Calculated properties

With transition-state theory on rev-vdW-DF2//r2SCAN+rVV10, we obtain for HfCl4 adsorbed on a full inhibitor layer of diethyl disulfide (bound by Et2S2 → 2 C2H5S*; 2.7 per nm²) on clean W(110) (1.48 nm² cell) (remark: not checked against measurements; with estimated vibrations) a log10(k_des/s⁻¹) for molecular desorption at 150 °C of 12.7. Calculations on the aqueous conversion of [ZrF4(H2O)4] (dodecahedral, singlet) to [ZrF4(H2O)3] (capped octahedral, singlet) (balanced by liquid water) with ωB97M-V/SMD//B3LYP-D4 with no outer waters (remark: not checked against measurements) yield a standard ΔG at 25 °C of 0.6 kJ mol⁻¹. Calculations on the reaction O-[C4H12NSi]* + Hf(MeCp)2Me2 → O-Hf(MeCp)2Me* + [C4H12NSi]Me (Hf(MeCp)2Me2 = dimethylbis(methylcyclopentadienyl)hafnium) at a full inhibitor layer of bis(dimethylamino)dimethylsilane (bound by SiMe2(NMe2)2 + H* → SiC4H12N* + C2H7N; 1.7 per nm²) on a-HfO2 with an OH site density of 6.7 sites/nm² (1.19 nm² cell, gas at 10 Pa) with transition-state theory on optB88-vdW//r2SCAN+rVV10 (remark: not checked against measurements; crowded by its periodic images; from a constrained structure, not a true saddle; one patch of a glass that a learned potential made; other bonds change too; the final products' energy is unknown; with estimated vibrations) yield a log10(r_net / s⁻¹) per site at 150 °C, competing reactions neglected of -37.4, a log10(r_net / s⁻¹) per site at 250 °C, competing reactions neglected of -30.9 and a log10(r_net / s⁻¹) per site at 350 °C, competing reactions neglected of -26.4. Calculations on the etch step (*O)3SiF + HF(g) → (*O)2SiF2 + *OH (HF breaking the Si-O back bond, with a neighbouring group of the surface as the proton's relay) on amorphous SiO2 with a surface OH concentration of 4.1 × 10¹⁴ cm⁻² (at a site where one Si atom starts bonded to F at 1.59, O at 1.60, O at 1.63, O at 1.63 Å, 1.45 nm² cell) with r2SCAN+rVV10 (remark: not checked against measurements; one patch of a glass that a learned potential made; one site of one small amorphous model; the reference surface relaxed to a lower form; the surface is metastable, as it has a lower form) yield a pre-reaction adsorption energy, negative for a bound state of -0.69 eV, a ΔE_rxn (separated reactants → product) of -1.50 eV and a ΔE_rxn (separated reactants → product, most favourable site found) of -1.66 eV. With r2SCAN meta-GGA, we obtain for interstitial Co in diamond cubic Si in Fd-3m (in its lowest form at each charge) (remark: the spin is unsure) a relaxation volume of the defect with charge 0 of 5.6 Å3, a rate of change of formation energy with (001) in-plane biaxial tensile strain at charge 0 of -43 meV/% and a strain coefficient of the formation energy for uniaxial stress along [110], tension positive, charge state q = 0 of -20 meV/%. Calculations on A15 Mo3Si in #223 with rev-vdW-DF2 yield a phonon cutoff frequency ν_max, excluding LO–TO splitting of 347 cm-1, a phonon zero-point energy of 0.042 eV/atom and a vibrational contribution to the molar entropy at 298 K, per mole of formula units of 103.0 J/(mol K). Calculations on the surface reaction CH2NH_ads → CH2N_ads + H_ads on Al3Sc(111), Al/Sc termination with rev-vdW-DF2 yield a N-H bond length in the transition state (breaking bond) of 1.41 Å, a magnitude of the TS imaginary frequency with the slab atoms held fixed of 1316 cm-1, a Bader charge on the adsorbate in the transition state (net) of -1.70 e and a zero-point vibrational energy correction to the forward reaction barrier of -0.18 eV. Calculations on a Zn atom (bonded to 3 O; 3.40 Å from the defect) at interstitial H (charge -1; as a hydroxyl; nearest metals Zn at 2.4 Å, In at 2.7 Å, Ga at 3.0 Å, Zn at 3.4 Å and Zn at 4.0 Å) in low-density amorphous structure of InGaZnO4 at 4.75 grams per cubic centimetre with r2SCAN meta-GGA (remark: not checked against measurements; a learned potential made the glass; metals trap two of the electrons, and in HSE06 such forms are almost never as stable as charge +1; includes a lasting rearrangement of the glass; without the cell's charged background, about 0.2 eV higher per unit of positive charge; with the core hole its sign may differ) yield an initial-state contribution to the Zn 1s binding energy shift from the average over Zn atoms in the defect-free film of 0.38 eV and an initial-state contribution to the Zn 1s binding energy shift, referenced to the same atom with no defect present of -0.19 eV. With RPBE//rev-vdW-DF2, we obtain for the Ir(111) surface reaction step IrF5(s) + AlH3F(s) → IrHF5(s) + AlH2F(s), with (s) denoting an adsorbed surface species (remark: this method puts whole depositions too far uphill; a bond is so stretched that an adsorbate may be little more than its pieces) a reaction energy for separately adsorbed reactants and products of 0.33 eV. With DLPNO-CCSD(T)/CBS//B3LYP-D4 plus ωB97M-V/SMD solvation, we obtain for the splitting of the silicon model compound Si(SiH3)F2-SiH3 at the Si-Si bond by the OH⁻ anion in water (3 further explicit waters, etchant at 1 mol/L, associative path) (remark: this method missed its lab check; the change with temperature is unreliable) a log10 of the Eyring rate constant per bond (s⁻¹) at 80 °C and 1 M etchant of 5.3. Calculations on the reaction Mg* + 2 Hhfac(g) → Mg vacancy holding 2 H + Mg(hfac)2(g) at a top Mg atom (originally bonded to 5 O) on clean MgO(100) (1.41 nm² cell) with rev-vdW-DF2//r2SCAN+rVV10 (remark: r2SCAN+rVV10 missed its lab check on which materials etch) yield a ΔE_rxn per atom removed (overall reaction) of -0.33 eV. Calculations on an F atom (bonded to Si of the surface; one of 2 alike) of reacted XeF2 (split into Xe (with no bond to the surface) and 2 × F (on Si)) on bare CoSi2(111), ending in a Si-Co-Si trilayer (coverage 0.91 per nm²) with r2SCAN+rVV10 (remark: other products may be lower) yield a distance from adsorbate F to the bonded surface Si atom of 1.61 Å and a height relative to the topmost heavy atom of the surface before adsorption of 1.5 Å. Calculations on SiCl2 adsorbed on Cu(111) with r2SCAN+rVV10//rev-vdW-DF2 (remark: the same calculation in rev-vdW-DF2 missed its lab check on binding energies) yield a harmonic-oscillator adsorption free energy at 10 Pa, 200 °C of -1.13 eV, a harmonic-oscillator adsorption free energy at 10 Pa, 300 °C of -0.88 eV and a harmonic-oscillator adsorption free energy at 10 Pa, 400 °C of -0.64 eV. Calculations on an O vacancy (charge +1; the missing O was bonded to 1 Ga and 3 Zn; nearest metals Ga at 1.8 Å, Zn at 1.9 Å, Zn at 2.4 Å, Zn at 2.4 Å and Zn at 3.3 Å) in amorphous In-Ga-Zn oxide (In:Ga:Zn = 2:1:3) with HSE06 hybrid DFT (remark: not checked against measurements; a learned potential made the glass; it may ionize in a larger cell) yield an Eq − ½(E_(q−1) + E_(q+1)) (> 0: charge state q never stable) of 0.97 eV. With HSE06 hybrid DFT, we obtain for Ga_Al near the a-Al2O3/a-InGaZn4O7 interface (5.2 Å into the amorphous Al2O3 from interface 1, at a site bonded to 4 O, Fermi level at the VBM of amorphous InGaZn4O7, against α-Ga and fcc Al) (remark: one site in one model; a hybrid's energy for a metal is a doubtful reference; not checked against measurements) a formation energy for a defect charge of 0 of 2.91 eV. With PBEsol on r2SCAN+rVV10 geometries, we obtain for 180° domain wall on (010) in ferroelectric orthorhombic Pca2_1 HfO2 with Y substituted for Hf at the wall (with the tetragonal pattern reversed and the polar layers in register, which is locally Pbca, at +1% biaxial strain across the polar axis, charge -1, defect at (0, 0, 0) of the non-polar parent's cell, one defect per 53 Å² of wall, wall moving with oxygen crossing the cation plane) (remark: not checked against measurements; uncorrected for its images' field, which can attract the wall) an activation energy of the single wall step that crosses the defect, taken in the easier direction of 0.912 eV, an energy barrier for the domain wall to step through the defect in the harder direction of 0.938 eV, a maximum cumulative energy rise as the domain wall passes the defect, easier direction of 0.912 eV and an overall energy barrier for the domain wall to pass the defect, harder direction of 0.938 eV. With HSE06 hybrid DFT, we obtain for a vacancy on the carbon sublattice (V_{C}) in 4H-SiC (in its lowest form at each charge) (remark: not checked against measurements) an E_f(strained) − E_f(unstrained) for q = +1 at EF = E_VBM, hydrostatic ΔV/V0 = -1.5% of -32 meV, an E_f(strained) − E_f(unstrained) for q = +1 at EF = E_VBM, hydrostatic ΔV/V0 = +1.5% of 21 meV, a formation energy at +2% (001) biaxial strain relative to the unstrained crystal, charge state +1, Fermi level at the valence band maximum of 92 meV, a change in defect formation energy at -1% strain under uniaxial stress along [100] for charge state +1, most favorable orientation, Fermi level at the VBM of -17 meV and a change in defect formation energy at +1% strain under uniaxial stress along [100] for charge state +1, most favorable orientation, Fermi level at the VBM of 20 meV. With PBEsol (partly with r2SCAN force constants) + T-matrix and Boltzmann transport, we obtain for Nb on C's site in C in Fd-3m (charge -1, 2 unpaired electrons, no free-carrier scattering, 1e20 defects/cm³) (remark: the same calculation in r2SCAN missed its lab check on dopants that give free carriers; leaves out scattering by the defect's spin or reorientation; from a small supercell, whose images affect the defect strongly) a LTC at 300 K with the defect modelled solely by its mass difference ΔM of 561 W m-1 K-1 and a κ_lat at 300 K with the defect modeled as a pure force-constant perturbation of 631 W m-1 K-1. With LAK on r2SCAN geometries, we obtain for an O atom (bonded to 1 In and 2 Ga; to 1 In and 3 Ga without the defect; 3.63 Å from the defect) at interstitial H (charge -1; as a hydroxyl; nearest metals Ga at 2.5 Å, In at 2.5 Å, Ga at 2.5 Å, Ga at 2.8 Å and In at 2.9 Å) in amorphous In-Ga oxide (In:Ga = 1:5) (remark: such values missed their lab check; a learned potential made the glass; metals trap two of the electrons, and in HSE06 such forms are almost never as stable as charge +1) an oxygen-17 quadrupolar coupling C_Q of -3.88 MHz. With r2SCAN meta-GGA, we obtain for substitutional N on the P sublattice at an anti-phase boundary on (110) in cubic InP in #216 (after sliding sideways from the ideal structure, charge 0) (remark: not checked against measurements; the reference site may not be converged) a segregation energy at the site closest to the fault plane (negative = bound) of 0.133 eV and a segregation energy at the lowest-energy site near the fault (negative = bound) of -0.173 eV. Calculations on the gas-phase reaction NbBr4 → NbBr3 + Br with r2SCAN+rVV10//PBE0-D3(BJ) (remark: not checked against measurements) yield a molar enthalpy of reaction at 298 K of 356.1 kJ mol⁻¹. With ωB97M-V/C-PCM//B3LYP-D4, we obtain for Ge–Ge bond oxidation in Ge(GeH3)2(OH)-GeH3 (a germanium cluster model) by H2O2 in aqueous solution (3 further explicit waters, etchant at 1 mol/L, one-step oxidation) (remark: this method missed its lab check) a G(reactant complex) − G(separated reactants) at 25 °C of 21.6 kJ mol⁻¹ and a relative Gibbs energy of the post-reaction complex (25 °C, separated reactants as zero) of -342.7 kJ mol⁻¹. Calculations on an In atom (neighbours O at 2.09, 2.11, 2.13 and 2.58 Å; H at 1.88 Å; nearest metal In at 3.37 Å; 1.88 Å from the defect) at an O vacancy holding one H (charge +1; as H on metal; the missing O was bonded to 3 In; nearest metals In at 2.0 Å, In at 2.1 Å, In at 2.8 Å, In at 3.3 Å and In at 3.7 Å) in amorphous In-Zn-O with In:Zn = 2:1 with r2SCAN meta-GGA (remark: such values missed their lab check, which had only other elements; a learned potential made the glass) yield a ¹¹⁵In C_Q of -182 MHz and a ηQ of 0.66. Calculations on hexagonal Si3N4 in #176 (β-Si3N4-type structure, in uniaxial strain normal to (10-10), lateral lattice held) with RPBE yield a true stress σ at a tensile strain of 18% of 49.3 GPa, a true stress σ at a tensile strain of 18.4% of 49.3 GPa, a true stress σ at a tensile strain of 18.8% of 49.3 GPa, a true stress σ at a tensile strain of 19.1% of 48.6 GPa and a true stress σ at a tensile strain of 19.5% of 44.3 GPa. Calculations on gaseous WOCl4(PMe3) (name: tetrachlorooxo(trimethylphosphine)tungsten) with ωB97X-D3(BJ) yield an internuclear separation R(W–O) of 1.686 Å, a minimum center–ligand bond length r(W–Cl) of 2.272 Å, a longest W–Cl distance from the central atom to a ligand of 2.453 Å, an internuclear separation R(W–P) of 2.561 Å, a smallest Cl–W–Cl bond angle of 85 ° and a largest ∠Cl–W–Cl of 163 °. Calculations on the intermediate in the aqueous oxidation of the Ge-H bond of GeH(SiH3)F-H (a cluster model of SiGe) by H2O2 (3 further explicit waters, etchant at 1 mol/L, multistep oxidation; at this point: adduct) with ωB97M-V/SMD//B3LYP-D4 yield a Ge–H(leaving group) Wiberg bond index of 0.93, an IAO-derived charge of the germanium center of 0.66 e, a partial charge on the leaving hydrogen from intrinsic atomic orbital analysis of -0.11 e and a Wiberg bond index of the newly formed Ge–O bond of 0.45. With r2SCAN ΔSCF on r2SCAN+rVV10 geometries, we obtain for a surface Mo atom (bonded to 10 Mo, and to Cl and Si of the adsorbate; 0.1 Å above the adsorbate-free surface's top heavy atom) beside the adsorbed product of the step SiH2Cl* → SiH2* + Cl* (earlier: SiH2Cl2 dissociates at its bond to Cl) on clean Mo(110) (coverage 0.89 per nm²) (remark: its lab check passed, but had no case like this; the product may have lower forms) a Mo 3d5/2 binding energy (referenced to the Fermi level, calibrated to one measured line) of 227.87 eV, a Mo 3d5/2 BE shift from the substrate signal of -0.03 eV, an initial-state part of BE(Mo 3d5/2) − BE(substrate Mo 3d5/2) of 0.08 eV and a final-state term of ΔEB(Mo 3d5/2) relative to the substrate peak of -0.11 eV. Calculations on one Al atom on free-standing graphene with a divacancy whose 4 rim atoms are replaced by O (where it lands) with r2SCAN+rVV10 yield an electrons lost by Al according to Bader charge analysis of 1.02 e and a minimum Al–O separation of 2.10 Å. With r2SCAN + T-matrix and Boltzmann transport, we obtain for the oxygen monovacancy (V_O) in β-Ga2O3 in #12 (threefold (two tetrahedral Ga neighbors) O site, charge +2, no free-carrier scattering, averaged over directions) (remark: this method missed its lab check on dopants that give free carriers; the defect's scattering is probably a little low; a lower structure may have been missed; this charge state may not be the stable one) a concentration of defects at which the phonon thermal conductivity at 300 K falls by 10% of 2.4e+19 per cm³ and a concentration of defects at which the phonon thermal conductivity at 300 K falls by 50% of 4.4e+20 per cm³. With RPBE, we obtain for a single Cu adatom at a close-packed step of Al(100) (remark: the same calculation in r2SCAN+rVV10 missed its lab check on barriers) a terrace migration energy for hopping, upper terrace of 0.826 eV, a step-edge diffusion barrier (hopping along the step's foot) of 0.542 eV, an Ea for step descent by hopping (initial state at the upper step edge) of 0.902 eV, a ΔEES for the hopping mechanism, ETS(descent) − ETS(terrace) of 0.059 eV, a push-out barrier for step descent, from the upper edge of 0.618 eV and an Ehrlich–Schwöbel barrier via atomic exchange (saddle-point energy at the step minus that on the terrace) of -0.224 eV. With rev-vdW-DF2, we obtain for fluorine adatom layer on the aluminum-terminated Al3Ta(110) surface (1.4 nm² cell) (remark: not checked against measurements; the surface itself rearranges; at best metastable in rev-vdW-DF2; lies above a mixture of thinner and denser layers in rev-vdW-DF2; may be far too high, as forms that rebuild the surface were set aside) an average formation energy per adsorbate with respect to F2 gas, 17.2 adsorbates/nm² of -4.27 eV. Calculations on migration of the boron interstitial in orthorhombic RhSi in #62 with r2SCAN meta-GGA (remark: not checked against measurements) yield a diffusion barrier along [100] without ZPE correction of 0.89 eV and an energy barrier to diffusion along [100] with zero-point correction of 0.89 eV.